formula  system  theory  remark  Al(attacked)–O(leaving) distance [Å]  separation between the Al under attack and the incoming molecule's Cl [Å]  distance between the attacking molecule's chlorine and the transferring hydrogen [Å]  distance between the leaving O and the transferred H [Å]
amorphous Al2O3  reaction Al-O + HCl → Al-Cl + H-O of one molecule with one Al-O bond, at one 1.76 Å bond picked for a low product, with the attacked Al bonded to 4 O, and the leaving O to 3 Al at angles of 97° and 128° to the bond, in the product  r2SCAN+rVV10  a learned potential made the glass; other bonds change too; the molecule splits at another bond first; the attacked bond doesn't fully break  2.23  2.48  4.15  0.98